Crystal	Symmetry	Case	Method	Remark	Result
wurtzite zinc sulfide	P6_3mc	Pt-for-Zn substitution, 1 in 18	r2SCAN+rVV10	-	net spin magnetisation per cell 2 Bohr magnetons; highest spin magnetic moment among all atomic sites 0.899 Bohr magnetons
thortveitite-type indium germanate	C2/m	Cr-for-Ge substitution, 1 in 8	BEEF-vdW	doubtful: it includes the strain energy of another functional's geometry	substitution energy E_sub -0.5 eV
Mg8Ga	I4/mmm	-	r2SCAN	-	formation enthalpy 0.0 eV/atom
RbMgAgTe2	-	(100)-cut slab, about 9 Å thick, with Se for the outermost Te	PBEsol	-	E_vac − E_VBM 4.1 eV
Ag2AuVSe4	P-42m	-	HSE06	doubtful: two programs disagree under PBEsol	volume per atom 30 A^3/atom
CoPt6Sn	P4/mmm	neutral Pt-on-Co antisite defect, 32-atom cell, from the pure elements	r2SCAN	-	formation enthalpy 0.9 eV
Cu12Ga3Ge	Fmm2	-	PBEsol	-	volume per atom 12 A^3/atom
Na4HgP2	R-3m	-	PBEsol	-	calculated bandgap 0.9 eV
Ag2Au7Cu	Pm	-	EAM (force field)	-	Debye characteristic temperature from elastic data 185.8 K
ordered AlAs0.5Sb0.5	Pm	Si-for-Al substitution (site 1 of 6), 1 in 12	optB88-vdW	-	calculated width of the largest electronic gap close to E_F 0.375 eV; calculated E_LUMO − E_HOMO 0.000 eV
TiVRuSn	F-43m	(110) surface, 11.1 Å film	vdW-DF-cx	-	vacuum work function 4.0 eV
(100) CuFeSb surface	P4/nmm	3.8 Å film	PBEsol	-	density of states within about 0.2 eV of the Fermi energy 0.690 states/eV per atom; spin polarization near the Fermi level 2.96 %; highest spin magnetic moment among all atomic sites 2.413 Bohr magnetons